First-principles data

ordered SnS$_{1.25}$Se$_{0.75}$ in P1, No. 1, Sb$_{\mathrm{Se}}$ (site 1 of 3), 1 in every 6 substituted
functional: PBE+D3
remark: doubtful: it includes the strain energy of another functional's geometry
substitution energy E$_{sub}$: 1.34 eV